Benchmark for LaSBr (Pbca)

Density: calculated: HSE06+D3 4.92 g/cm³; DFT-r2SCAN 4.66 g/cm³ | measured: 4.72 g/cm³ (CeSI type, orthorhombic, X-ray density)